We ran DFT-r2SCAN on an O atom (bonded to 1 Ga and 2 Zn; 3.12 Å from the defect) at an O vacancy (charge +2; the missing O was bonded to 4 Zn; nearest metals Zn at 2.3 Å, Zn at 2.4 Å, Zn at 2.4 Å, Zn at 3.3 Å and Zn at 3.4 Å) in InGaZnO4 in the amorphous state (remark: such values missed their lab check; a learned potential made the glass) and found that its ¹⁷O quadrupolar coupling constant C_Q is 4.73 MHz and its asymmetry η_Q of the quadrupole coupling tensor is 0.14.